First-principles data

crystal; symmetry; case; theory; remark; heat of formation [eV per atom]
TiHf2Se4Te2; Cm, no. 8; 2D sheet, layer number N = 1; r2SCAN+rVV10; doubtful: it includes the strain energy of another functional's geometry; -1.20
Sc2S2BrI; Pmm2; sheet, 1 layer; r2SCAN+D3(BJ); -; -2.11
Zr2HfCN2; I4/mmm, no. 139; -; r2SCAN+rVV10; doubtful: it includes the strain energy of another functional's geometry; -1.81
TiZr3B2; Cm, no. 8; -; rSCAN; doubtful: it includes the strain energy of another functional's geometry; -0.47
Pd2ZrBaSb2; P-3m1, no. 164; -; r2SCAN; -; -0.98
Rh4Zn3Sb; I4/mmm; -; PET-OMAD-S (machine-learned potential); -; -0.47
Mo3GeSi5; Imm2; -; LDA; doubtful: it includes the strain energy of another functional's geometry; -0.51
Sn2GaNiO6; R3, no. 146; -; BLYP; doubtful: it includes the strain energy of another functional's geometry; -1.23
RbAgI2; I-4m2; -; TM; doubtful: it includes the strain energy of another functional's geometry; -0.98
Ca6Sr2SiGe3; Pm, no. 6; -; r2SCAN; -; -0.67
Ir2Rb3CsCl2Br10; Pmm2, no. 25; -; PET-OMat-S (machine-learned potential); -; -1.16
Ta8V8Fe5Co3; P422; -; r2SCAN; -; 0.06
TlFeBr3; Pnma; -; HSE06; -; -1.04
Au8Rh; I4/mmm, no. 139; -; PBEsol; -; 0.05
La4Cu8Ge2Sb5P; I-42m; -; PBEsol; -; -0.59
VTiC; I-4m2, no. 119; -; r2SCAN+rVV10; -; -0.61